{"formula": "Sr₂LaRuO₆", "sg": "C2/m", "xc": "DFT-r2SCAN", "magnetic moment [Bohr magnetons per atom]": 0.00}
{"formula": "BaNiS₂", "sg": "P4/nmm", "xc": "DFT-r2SCAN", "magnetic moment [Bohr magnetons per atom]": 0.00}
{"formula": "AgNi2RuO6", "sg": "R3", "xc": "r²SCAN+U", "magnetic moment [Bohr magnetons per atom]": 0.10}
{"formula": "CoBr₂·6H₂O", "sg": "C2/m", "xc": "r²SCAN+U+rVV10", "magnetic moment [Bohr magnetons per atom]": 0.00}
{"formula": "Ti₂MnFePt₂Ga₂", "sg": "P4̄m2", "xc": "DFT-r2SCAN", "magnetic moment [Bohr magnetons per atom]": 0.23}
{"formula": "Sc₆Fe₂Pt", "sg": "Immm", "xc": "DFT-r2SCAN", "magnetic moment [Bohr magnetons per atom]": 0.00}
{"formula": "Ti8CN2", "sg": "C2/m", "xc": "DFT-r2SCAN", "magnetic moment [Bohr magnetons per atom]": 0.00}
{"formula": "Ti₅TaIr₂", "sg": "P4̄m2", "xc": "DFT-r2SCAN", "magnetic moment [Bohr magnetons per atom]": 0.00}
{"formula": "KRa₂Ni₂F₉", "sg": "R3m", "xc": "r²SCAN+U", "magnetic moment [Bohr magnetons per atom]": 0.00}
{"formula": "Cu₂V₂O₇", "sg": "C2/c", "xc": "r²SCAN+U", "magnetic moment [Bohr magnetons per atom]": 0.00}
{"formula": "nissonite (Cu₂Mg₂(PO₄)₂(OH)₂·5H₂O)", "xc": "r²SCAN+rVV10", "magnetic moment [Bohr magnetons per atom]": 0.00}
{"formula": "Cu3Cr8GeS16", "sg": "R3m", "xc": "DFT-r2SCAN", "magnetic moment [Bohr magnetons per atom]": 0.00}
{"formula": "Tl₃Ba₂USe₆", "sg": "C2/m", "xc": "r²SCAN+rVV10", "magnetic moment [Bohr magnetons per atom]": 0.00}
{"formula": "CaLa₂MgCo", "sg": "P4/mmm", "xc": "DFT-r2SCAN", "magnetic moment [Bohr magnetons per atom]": 0.00}
{"formula": "PtNb₈Se₂₀", "sg": "C2/m", "xc": "r²SCAN+rVV10", "magnetic moment [Bohr magnetons per atom]": 0.00}
{"formula": "Cs₂HgOsF₆", "sg": "C2/m", "xc": "DFT-r2SCAN", "magnetic moment [Bohr magnetons per atom]": 0.20}
{"formula": "LiPt(SO4)2", "sg": "C2/m", "xc": "DFT-r2SCAN", "magnetic moment [Bohr magnetons per atom]": 0.00}
{"formula": "SrCeCuSe2S", "sg": "Cmcm", "xc": "r²SCAN+rVV10", "magnetic moment [Bohr magnetons per atom]": 0.00}
{"formula": "CoPt₁₂Ga₃", "sg": "P4/mmm", "xc": "DFT-r2SCAN", "magnetic moment [Bohr magnetons per atom]": 0.23}
{"formula": "Y2FeIn3", "sg": "P63/mmc", "xc": "DFT-r2SCAN", "magnetic moment [Bohr magnetons per atom]": 0.00}
{"formula": "Tl₂Co₃Br₈", "sg": "C2/m", "xc": "r²SCAN+U+rVV10", "magnetic moment [Bohr magnetons per atom]": 0.00}
{"formula": "C₁₁H₁₉Cl₂FeN₂PS", "sg": "P1̄", "xc": "r²SCAN+rVV10", "magnetic moment [Bohr magnetons per atom]": 0.11}
{"formula": "CsLiGd₂S₄", "sg": "Cmcm", "xc": "r²SCAN+rVV10", "magnetic moment [Bohr magnetons per atom]": 0.00}
{"formula": "Fe2Zn3", "sg": "I4/mmm", "xc": "DFT-r2SCAN", "magnetic moment [Bohr magnetons per atom]": 1.03}